[r²SCAN+rVV10] C3H9Cl4SSb in C2/c: mh* along b = 1.1 mₑ, hole effective mass along a = 1.2 mₑ, hole effective mass along the c axis = 38 mₑ
[r²SCAN+rVV10] Ba1 Fe2 Se3 in Pmc21: hole effective mass along a = 4.7 mₑ, hole effective mass along the c axis = 6.3 mₑ, mh* along b = 7.0 mₑ
[r²SCAN+rVV10] C7H9N3O4 in P-1: hole effective mass along a = 1.8 mₑ
[r²SCAN+rVV10] ordered Mg0.5Hg0.5Te in Pmn21: hole effective mass along a = 0.18 mₑ, hole effective mass along the c axis = 0.85 mₑ, mh* along b = 21 mₑ